Computed values

Crystal	Symmetry	Case	Method	Remark	Result
rhodium monosilicide	P213, #198	stoichiometric crystal	RPBE + transition-state theory with r²SCAN vibrations	the same calculation in r2SCAN missed its lab check on diffusion in compounds; a lower path may exist	-d ln D/d(1/kBT) at 300 °C, D being the net-transport (not tracer) diffusivity of Rh 3.06 eV; base-10 logarithm of the net-transport diffusion coefficient of rhodium, as distinct from its tracer value, in cm²/s at 100 °C -41.3; base-10 logarithm of the net-transport diffusion coefficient of rhodium, as distinct from its tracer value, in cm²/s at 300 °C -26.9; base-10 logarithm of the net-transport diffusion coefficient of rhodium, as distinct from its tracer value, in cm²/s at 400 °C -22.9
amorphous InZnO_x (In/Zn = 1/1)	-	O atom (neighbours Zn at 1.87 Å (which has 4 O), Zn at 1.91 Å (4 O), In at 2.00 Å (5 O)), defect-free, quenched sample 1	HSE06 ΔSCF on r²SCAN geometries	not checked against measurements; a learned potential made the glass	EB(O 1s) − ⟨EB(O 1s, defect-free film)⟩ -0.19 eV
gaseous CrF4	-	name: chromium tetrafluoride	B2GP-PLYP-D3(BJ)//ωB97X-D3(BJ)	not checked against measurements	vertical ionization energy 11.77 eV; first adiabatic ionization energy 11.55 eV; electron affinity (vertical) 2.09 eV; EA_adiab 3.36 eV; vertical electron detachment energy of the anion 4.46 eV
H2O2 adsorbed on a free monolayer of MoS2	-	coverage 0.72 per nm², intact	r²SCAN+rVV10	-	deformation energy of the surface 0.00 eV; distortion energy of the adsorbate, E_dist,ads 0.01 eV; adsorbate-surface interaction energy relative to the deformed fragments -0.24 eV; ΔEc,nl on adsorption (nonlocal dispersion term) -0.12 eV; ΔZPVE upon adsorption 0.02 eV; largest harmonic wavenumber of the adsorbed species 3691 cm^-1